Calculated properties

HSE06 run on rutile SnO2 (P42/mnm), Ca on Sn's site, charge -1, spin 1/2, about Cs symmetry, nucleus: Sn with 6 O at 1.99 to 2.12 Å, 2.12 Å from the atom with the most spin (remark: the isotropic part lacks core polarization) finished: isotropic component of the tin-119 hyperfine tensor = 138 MHz, anisotropic ¹¹⁹Sn hyperfine coupling constant b (A∥ = a + 2b) = 5.02 MHz